First-principles data

Crystal	Functional	Remark	Static k value
a-Si0.69B0.31O0.828N0.678	r²SCAN	a learned potential made the glass	5.32
a-Si0.6B0.4O0.938N0.575	r²SCAN	a learned potential made the glass	4.84